Within DFT-r2SCAN, neutral Cu on the Mn site in Cu<sub>2</sub>MnO<sub>5</sub> (space group C2/m) (cell size N<sub>atoms</sub> = 32) is found to have a mean outward shift of the defect site's first shell of neighbours of 0.152 Å and a largest shift of a host atom of 0.473 Å.
A neutral Te-on-Zr antisite in ZrPt2S2Te4 (space group P3m1) (36-atom cell) was studied in r2SCAN+rVV10, where its mean outward shift of the defect site's first shell of neighbours equals 0.077 Å and its largest shift of a host atom equals 0.247 Å.
A neutral vacant Zn site (8-fold site) in Sn<sub>3</sub>Sr<sub>2</sub>Zn<sub>6</sub> (space group P31m) (cell size N<sub>atoms</sub> = 33) was studied in DFT-PBEsol, where its mean outward shift of the defect site's first shell of neighbours equals -0.231 Å and its largest shift of a host atom equals 1.266 Å.
Within DFT-r2SCAN, a neutral vacant Pt site (next to 4 Ag and 8 Pt) in AgHfPt<sub>6</sub> (space group P4/mmm) (cell size N<sub>atoms</sub> = 32) is found to have a mean outward shift of the defect site's first shell of neighbours of -0.038 Å and a largest shift of a host atom of 0.145 Å.